Bi<sub>2</sub>Sb<sub>2</sub>O<sub>3</sub> [R-3m]
functional: rev-vdW-DF2
calculated band gap E<sub>g</sub>: 0.00 eV

Al<sub>2</sub>TeSe<sub>2</sub> [P1]
functional: r²SCAN
ΔH<sub>f</sub>: -0.84 eV per atom

C<sub>10</sub>H<sub>10</sub>O<sub>4</sub>Te<sub>2</sub> [P-1], 1 GPa
functional: r2SCAN+D4+SOC
directional harmonic mean hole mass ⟨1/m<sub>h</sub>*⟩⁻¹: 1.096 m_0

Cu<sub>2</sub>CdSiSe<sub>2</sub>Te<sub>2</sub> [C2]
functional: GGA-PBEsol
ΔH<sub>f</sub>: -0.24 eV per atom